DFT results

triclinic NbTaFeS6 (space group P1, triclinic); vdW-DF-cx; ΔEf -1.1 eV per atom
orthorhombic HRhS2 (space group Pmn21, orthorhombic); TPSS (remark: doubtful: it includes the strain energy of another functional's geometry); ΔEf -0.3 eV per atom